First-principles data

Formula & System & Functional & Remark & Energy relative to bulk rutile (P42/mnm) [meV per cation] & ΔE$_{bulk}$ of the parent crystal vs. rutile (P42/mnm) [meV per cation] \\
\hline
freestanding (010) film of orthorhombic TiO$_2$ (brookite, space group Pbca) with a thickness of 7 cation layers & Miller indices referred to a 9.2 × 5.4 × 5.1 Å cell, clean surface & one-shot HSE06 on r2SCAN+rVV10 orbitals and geometries & not checked against measurements; these methods wrongly put other TiO2 phases below rutile & 147.5 & -42.7 \\